Within r²SCAN on r²SCAN+rVV10 geometries, a surface O atom (bonded to H and 2 Hf; 0.3 Å below the adsorbate-free surface's top heavy atom) beside the adsorbed product of the step O-Hf(OtBu)3* + H2O → O-Hf(OH)(OtBu)2* + tBuOH (earlier: Hf(OtBu)4 binds at O-H and loses OtBu as tBuOH) on (1̄11)-oriented monoclinic HfO₂ after surface hydroxylation (2.3 × 10¹⁴ terminal and 2.3 × 10¹⁴ bridging OH groups/cm²) (areal coverage of 0.76 per square nanometer) (remark: the product may have lower forms) is found to have a Bader charge on O in the ground state of -1.29 e and a Bader charge on O in the core-hole state, including the charge of the hole of -0.82 e.
Within r²SCAN, Ca on Al's site next to interstitial H in α-Al2O3 (R-3c) (charge 0, atom: O with 3 Al at 1.79 to 1.91 Å and 1 Ca at 2.07 Å, 2.1 Å from the defect) is found to have a ground-state Bader charge of O of -1.62 e and a Bader charge difference Δq of O (defective minus pristine crystal) of 0.05 e.